Computed values

When an O atom (bonded to 1 In, 1 Ga and 1 Zn at 1.92 to 2.08 Å) in a-InGaZnO4 model prepared by cooling at 270 K/ps (defect-free, melt-quenched sample 2) is calculated with r2SCAN with semicore states (remark: such values missed their lab check; a learned potential made the glass), the electric quadrupole coupling constant C_Q of the O-17 nucleus is -4.41 MHz.